First-principles data

Sc3Pt4 (R-3) | r2SCAN meta-GGA | N(E_F) 0.40 per eV per atom
Sr4InN (Cmcm) | r2SCAN+rVV10 | N(E_F) 0.50 per eV per atom